Computed values

According to r2SCAN+D3(BJ), Te_S (site 1 of 4) in Ga5Al3Se4S4 [P3m1, trigonal] (1 in 12) has a substitution energy E_sub of 1.4 eV.
At the optPBE-vdW level, a (10-10)-oriented La3As2S surface [P-3m1, trigonal] (11.1 Å film) shows an E_vac − E_F of 3.6 eV.
At the DFT (r2SCAN) level, a freestanding sheet of PbMn2Br6 shows an ionization potential (IP) of 6.7 eV.
According to DFT-PBEsol, Ni_Bi (site 2 of 2) in GeBi4Te7 [P-3m1, trigonal] (1 in 12) (remark: doubtful: it includes the strain energy of another functional's geometry) has a substitution energy E_sub of 1.5 eV.